Mn2Co4SbAs (R-3m) was studied in r2SCAN meta-GGA, where its largest atomic magnetic moment equals 3.48 μ_B, its saturation magnetization equals 1.39 T, its modulus of the electron spin polarization P(EF) equals 100 % and its E(lowest non-FM order) − E(FM) equals 197 meV per magnetic atom.